{"formula": "Langmuir–Hinshelwood step EtCp_ad + O_ad → cyclo[C(CHCH3)CHCHCHCH]_ad + OH_ad on Ru(10-11)", "xc": "harmonic transition-state theory on rev-vdW-DF2", "remark": "this method missed its lab check on barriers", "common logarithm of the rate constant of the forward reaction in s⁻¹ per site, at 200 °C and unit coverages": 1.4, "common logarithm of the rate constant of the forward reaction in s⁻¹ per site, at 300 °C and unit coverages": 3.5, "common logarithm of the rate constant of the forward reaction in s⁻¹ per site, at 400 °C and unit coverages": 5.0, "log10 of the reverse reaction rate per site in s⁻¹ at unit coverages and 300 °C": 3.0}
{"formula": "reaction HMe-amd* → Me-amd* + H* on Si-terminated NiSi2(111)", "case": "HMe-amd: N,N'-dimethylacetamidine, Me-amd: N,N'-dimethylacetamidinate", "xc": "harmonic transition-state theory on optB88-vdW//rev-vdW-DF2", "remark": "the same calculation in rev-vdW-DF2 missed its lab check on barriers", "log₁₀ of the forward rate constant k_f (s⁻¹) at 200 °C": 6.9, "log₁₀ of the forward rate constant k_f (s⁻¹) at 300 °C": 8.0, "log₁₀ of the forward rate constant k_f (s⁻¹) at 400 °C": 8.7, "log10 of the reverse reaction rate per site in s⁻¹ at unit coverages and 300 °C": 4.3, "reactive sticking coefficient at 300 °C (log10)": 0.0}